Computed values

DFT (r2SCAN) predicts that La7Co4InGe12 (space group P4/m) has a PDOS(E_F) of germanium 4p orbitals per eV per atom of Ge of 0.20.